{"compound": "H elimination from adsorbed Ir(hfac)(CO)2, Ir(hfac)(CO)2* → Ir(CF3C(O)CC(CF3)O)(CO)2* + H*, on Ir(111) at an B precoverage of 23.0 nm⁻²", "system": "1.61 nm² cell, hfac: hexafluoroacetylacetonate", "method": "harmonic transition-state theory on RPBE//rev-vdW-DF2", "remark": "the surface itself rearranges; the layer rearranges into a higher form than its reference, and a lower one may exist; the layer has a lower arrangement that the search missed; the search may have missed a lower arrangement of the layer; may be too fast, as any rise to the separated fragments isn't counted", "base-10 logarithm of the forward reaction rate constant in s⁻¹ at 200 °C": -5.4, "base-10 logarithm of the forward reaction rate constant in s⁻¹ at 300 °C": -2.0, "base-10 logarithm of the forward reaction rate constant in s⁻¹ at 400 °C": 0.4}
{"compound": "reaction Rh(EtCp)(CO)2* → Rh(cyclo[C(CHCH3)CHCHCHCH])(CO)2* + H* on Rh(111) precovered with 7.6 CO per nm²", "system": "periodic surface cell of 1.57 square nanometres", "method": "harmonic transition-state theory on r2SCAN+rVV10//rev-vdW-DF2", "remark": "the same calculation in rev-vdW-DF2 missed its lab check on clean surfaces' barriers; the slab's lower magnetic state isn't used; may be too fast, as any rise to the separated fragments isn't counted", "base-10 logarithm of the forward reaction rate constant in s⁻¹ at 200 °C": 7.7, "base-10 logarithm of the forward reaction rate constant in s⁻¹ at 300 °C": 8.4, "base-10 logarithm of the forward reaction rate constant in s⁻¹ at 400 °C": 8.9}